compound & space group & case & theory & remark & kink energy [meV] & average distance between independent, thermally generated kinks as estimated at 25 °C [nm] & average distance between independent, thermally generated kinks as estimated at 200 °C [nm] & average distance between independent, thermally generated kinks as estimated at 400 °C [nm] \\
\hline
cobalt metal (Co) & Fm$\bar{3}$m & kink on the close-packed B-type step (triangular microfacet) on the (111) surface, non-reconstructed (9 11 5) vicinal model, 6.1 Å between kinks, 7.1 Å terraces & LDA on rescaled PBEsol geometries & the same calculation in r2SCAN+rVV10 missed its lab check & 283 & 7600 & 130 & 16 \\